Simulation summary

r2SCAN+U and PBEsol+U predicts that Sr5Mn5O13 in P4/m has a position of the strongest infrared absorption band of 534 cm⁻¹, a band strength A of the most intense IR absorption of 6073 km/mol, a combined IR intensity of all vibrational modes of 26281 km/mol and a maximum polar LO phonon wavenumber of 718 cm⁻¹.
r2SCAN gives GaPO4 in C2221 a position of the strongest infrared absorption band of 1057 cm⁻¹, a band strength A of the most intense IR absorption of 1025 km/mol, a combined IR intensity of all vibrational modes of 4047 km/mol and a maximum polar LO phonon wavenumber of 1209 cm⁻¹.
r2SCAN predicts that Ag2CrO4 in Pnma has a position of the strongest infrared absorption band of 850 cm⁻¹, a band strength A of the most intense IR absorption of 1332 km/mol, a combined IR intensity of all vibrational modes of 3785 km/mol and a maximum polar LO phonon wavenumber of 911 cm⁻¹.
r2SCAN gives CaWO4 in P2/c a position of the strongest infrared absorption band of 582 cm⁻¹, a band strength A of the most intense IR absorption of 1299 km/mol, a combined IR intensity of all vibrational modes of 5086 km/mol and a maximum polar LO phonon wavenumber of 926 cm⁻¹.